DFT results

| formula | symmetry | case | method | remark | b(⁹¹Zr) (axial hf coupling, A∥ = a + 2b) [MHz] |
|---|---|---|---|---|---|
| ordered Hf$_{0.5}$Zr$_{0.5}$O$_2$ | #7 | interstitial hydrogen next to a substitutional magnesium impurity at the hafnium site, polar orthorhombic phase, Hf and Zr in alternate (001) planes, charge 0, spin 1/2, about C1 symmetry, nucleus: Zr with 7 O at 2.02 to 2.28 Å, 2.27 Å from the atom with the most spin | HSE06 | this charge is never the stable one; the isotropic part lacks core polarization | 0.24 |
| monoclinic ZrO2 | P21/c | Ge on Zr's site next to Mg on Zr's site, charge -1, spin 1/2, about C1 symmetry, nucleus: Zr with 7 O at 2.09 to 2.21 Å, 3.12 Å from the atom with the most spin | HSE06 | this charge is never the stable one; the isotropic part lacks core polarization | 0.23 |
| zircon-type ZrSiO$_4$ | - | substitutional phosphorus impurity at the silicon site next to a substitutional phosphorus impurity at the silicon site, charge +1, spin 1/2, about Cs symmetry, nucleus: Zr with 8 O at 2.18 to 2.37 Å, with the most spin | r²SCAN on HSE06 geometries | hardly checked against measurements for such a metal; this charge is never the stable one; the orbital term is left out, and may be large; the isotropic part lacks core polarization; in a test radical the isotropic part was over 25% off the all-electron value | 22.3 |